{"formula": "Te₃SeO₈", "sg": "Ama2, No. 40", "xc": "rVV10", "remark": "doubtful: the cell and its end members may not have kept one structure", "formation energy referenced to the P42/mbc phases of SeO₂ and TeO₂ [meV/atom]": -0.351}